First-principles data

r2SCAN+DMFT at 600 K, paramagnetic run on Ni3AlO6 in P-3m1 finished: maximum DMFT instantaneous local moment √⟨m_z²⟩ = 1.89 μB, largest long-lived local moment along one axis in paramagnetic DMFT = 1.85 μB, paramagnetic DFT+DMFT gap = 0.0 eV
r2SCAN+U run on cubic Li2Ni3F8 in P4_332 finished: crystallographic density Dx = 3.89 g/cc, decomposition energy (negative if stable) = 38 meV atom⁻¹
r2SCAN meta-GGA run on monoclinic Ba5SiO4Cl6 in C2/c finished: magnetic moment = 0.00 μ_B/atom
r2SCAN meta-GGA run on MnGaAl in P4/nmm finished: atomic volume = 14.9 Å³/atom
r2SCAN meta-GGA run on (1 0 0) NaCl-type CaSe surface finished: ionisation energy = 4.99 eV
r2SCAN meta-GGA run on monoclinic NaSb in P2_1/c finished: magnetic moment = 0.00 μ_B/atom
HSE06 hybrid DFT run on tetragonal VMo2O6 in P4_2/mnm finished: site magnetic moment (max.) = 1.44 μB, magnetisation μ0M = 0.00 T, magnetic energy difference ΔE = E_other − EFM (lowest-energy other order) = -11 meV per magnetic atom
r2SCAN meta-GGA run on tetragonal ErPdGa5 in P4/mmm finished: atomic volume = 18.1 Å³/atom
r2SCAN meta-GGA run on Nb5Pd4As4 in I4/m finished: crystallographic density Dx = 9.39 g/cc, decomposition energy (negative if stable) = 77 meV atom⁻¹, cohesive energy per atom = 5.19 eV per atom, total DOS at the Fermi energy = 0.41 per eV per atom
r2SCAN meta-GGA run on (10-14) rhombohedral Ca2NF surface in R-3m finished: specific surface energy = 0.71 J/m^2
r2SCAN meta-GGA run on Y2GeP in Cmcm finished: formation enthalpy = -1.42 eV per atom
r2SCAN meta-GGA run on tetragonal BaPtSi3 in I4mm finished: crystallographic density Dx = 7.02 g/cc, decomposition energy (negative if stable) = 14 meV atom⁻¹, cohesive energy per atom = 4.99 eV per atom, total DOS at the Fermi energy = 0.33 per eV per atom